First-principles data

GeSi₉ (#160) / rSCAN (remark: doubtful) / calculated max. energy gap near EF: 0.812 eV / calculated energy gap between occupied and unoccupied states: 0.812 eV
In₂BiSbTe₆, 2D sheet / revTPSS (remark: doubtful) / ionization potential: 5.3 eV
Co₃Mo₃Ge₂Si₂ (#6) / PET-OMat-S (machine-learned potential) / bulk elastic modulus: 188 GPa
AgHf₂ (001) (#139), 17.7-Å-thick slab / PBEsol / E_vac − EF: 3.9 eV